r2SCAN+rVV10 run on amorphous SiO2 surface carrying 4.1 × 10¹⁴ OH/cm², band of the bend of OH bonded to Si (mixed with the motion of the slab's own bonds; the higher in wavenumber of 2 such; one mode per cell) at the reacting site before the step O-H* + Si(nPr)Cl3 → O-Si(nPr)Cl2* + HCl, 1.5 nm² cell (remark: such values missed their lab check in r2SCAN+rVV10; one small patch, and a learned potential made the glass; less sure, as it couples to atoms that were held) finished: harmonic wavenumber = 868 cm⁻¹